Simulation summary

RPBE + Boltzmann transport with electron-phonon scattering run on Pd3In (Pm-3m, cubic) (remark: the same calculation in r2SCAN missed its lab check) finished: phonon-limited electrical resistivity at 295 K = 12.2 uOhm cm, electron mean free path λ at 295 K, from the ρλ product and the phonon-limited resistivity = 8.55 nm